First-principles data

Task: estimate the r2SCAN (VASP, relaxed, arrangements: 3) result for O hopping along O-Si⁴⁺-O at a Si(001)/SiO2 interface, model B (around 16: Si-O-Si 143° and 152°) at +2.0% strain with charge +1.
Answer: site energy difference (final site minus initial site) 0.170 eV

Q: What does r2SCAN (VASP, free layers: 2, k points: 12, layers: 4, spin orbit: False) give for an oxygen adlayer on Re(0001)?
A: The ΔE<sub>ads</sub>(O, θ = 1/4 ML) is -3.78 eV and the O–surface stretching frequency at 1/4 ML is 551 cm⁻¹.

Task: estimate the LDA (SIESTA, on a learned potential's structure, single-ζ) result for a Σ11(113) GB in molybdenum with its expanded site and its compressed site both vacant.
Answer: specific resistance γ<sub>R</sub> 0.767 fΩ m²

Task: estimate the the mean of r2SCAN and BEEF-vdW result for O/Ru(0001) after exposure to 100 L of O<sub>2</sub> at 300 K.
Answer: E<sub>ad</sub> of the most recently adsorbed O atoms -1.92 eV and E<sub>ads</sub>,avg(O) -2.33 eV

Q: What does BEEF-vdW (VASP, free layers: 2, k points: 12, layers: 4) give for oxygen on the (110) face of tungsten subjected to +2% strain?
A: The ΔE<sub>ads</sub>(O, θ = 1/4 ML) is -4.05 eV and the ΔΦ at 1/4 ML is 0.00 eV.

Q: What does HSE06 (VASP, unrelaxed, k points: 2) give for P at film void site 2 (neighbors Ti ×3, Si ×5) in a-Ti<sub>0.50</sub>Si<sub>0.50</sub>/Si contact stack sample #23?
A: The segregation energy with respect to a bulk site is 2.43 eV and the electron SBH shift is 0.069 eV.

Q: What does ωB97M-V (PySCF, basis: jul-cc-pV(5+d)Z) give for gas-phase H<sub>2</sub>FSi–OH?
A: The energy of reaction with atomic F is -1.152 eV.

Q: What does MP2 (PySCF, basis: jun-cc-pV(Q+d)Z) give for F<sub>3</sub>Si-CH<sub>2</sub>CH<sub>2</sub>F (C<sub>2</sub>H<sub>4</sub> elimination)?
A: The E<sub>a</sub> is 1.263 eV.